According to PBE, ordered PdSi₀.₂₅Ge₀.₇₅ [I4mm, No. 107] (under uniaxial strain of -1.6% in the [100] direction) has a volume of 16 Å³ per atom. According to PET-MAD-S 1.6 (machine-learned potential), HfZrNbN₃ [I4mm, No. 107] ((001)-plane biaxial strain: +3%) has an energy relative to the unstrained cell of 33.88 meV/atom and a mean in-plane stress, positive in tension of 14.53 GPa.